DFT results

crystal; space group; system; method; remark; γ_surf [J/m^2]
SF8(2-1-13) slab; #148; -; r²SCAN+rVV10; -; 0.09
rubidium copper telluride RbCuTe; #63; (102) surface; r2SCAN; -; 0.15
Ta2Cu4La2Ba4O17(102) slab; #123; -; r2SCAN; -; 1.22
CrN2; P63/mmc; (0001) surface, no spin; r2SCAN; -; 3.23
Hf3Sc2B2C4(111) slab; #63; -; r2SCAN; -; 1.69
InSeS(010) slab; #14; -; r²SCAN+rVV10; -; 0.44
Ga15MnAs15Se(010) slab; #8; -; r2SCAN; -; 0.68
Li4Sc3Zr7Ir8Cu3Sn6Sb4; Cm; (401) surface; r2SCAN; may be polar; 1.61
zirconium diarsenide (ZrAs2); #58; (100) surface; r2SCAN; -; 1.03
gallium titanium oxide Ga2TiO5; #14; (10-2) surface; r2SCAN; -; 0.94
Zn2PCl(101) slab; #122; -; r2SCAN; -; 0.37
tin telluride Sn2Te3; #166; (0001) surface; PBEsol; -; 0.13
C16 NiZr2(211) slab; #140; no spin; r2SCAN; -; 1.86
Ti-Ni-Rh compound TiNiRh2; #63; (010) surface; r2SCAN; -; 2.35
C14 Os2Pr(0001) slab; -; -; r²SCAN+rVV10; -; 1.94
LaTi3NbN5; Pmm2; (102) surface; r2SCAN; -; 1.63
gallium hafnium oxide GaHfO3; #162; (10-13) surface; r2SCAN; -; 1.02
AlTi3GeSi4(110) slab; #141; -; r2SCAN; -; 1.73
zirconium nickel germanide ZrNi4Ge2; #136; (201) surface, no spin; LDA; -; 2.18
BiSrO2Cl(001) slab; #107; -; r²SCAN+rVV10; -; 0.44
chalcopyrite copper aluminum telluride(102) slab; -; -; r²SCAN+rVV10; -; 0.57
Tl2Mg7Zn15Te24; P1; (010) surface; r2SCAN; -; 0.33
Cd3ZnS4; P-43m; (331) surface; r2SCAN; -; 0.62
(NH4)3LiSn4F12; P1; (20-1) surface; r2SCAN; -; 0.15